DFT results

crystal & space group & method & remark & formation energy [eV atom⁻¹] \\
\hline
Zr2WTaSi4 & Pm & LDA & - & -0.59 \\
Dy2Fe14Ga3C2 & C2/m & PBE & - & -0.15 \\
Ca2TiSiO6 & P4/mmm & PBE & doubtful: it includes the strain energy of another functional's geometry & -2.92 \\
ZrSnS2Se2 & Pm & PBE+D3(BJ) & - & -0.91 \\
TaNbN2 & P-6m2 & PBEsol+SOC & doubtful: it includes the strain energy of another functional's geometry & -1.24 \\
PbP & P4/mmm & PBEsol & - & 0.58 \\
AlB5P6 & Cm & AM05 & doubtful: it includes the strain energy of another functional's geometry & -0.29 \\
SnSiS2Te2 & Pm & SevenNet-0 (machine-learned potential) & doubtful: it includes the strain energy of another functional's geometry & -0.22 \\